First-principles data

## Li2TiO3 in C2/m
HSE06 hybrid DFT results
theoretical lowest direct bandgap: 4.78 eV

## orthorhombic CaW2O6 in Pnma, without spin polarization
r2SCANh results
ρ_calc: 7.45 g/cm³

## tetragonal Sc5Ga2Sb in I4/mcm
r2SCAN+rVV10 results
shear elastic modulus: 45 GPa
Young's modulus E: 113 GPa

## AgHg2GaTe4 in I-42m
HSE06 hybrid DFT results
theoretical bandgap energy: 0.61 eV